First-principles data

DFT (PBE) gives SrGeTeSe6 in P312 (remark: doubtful) a DOS within ~0.2 eV of E_F of 0.537 states/eV per atom.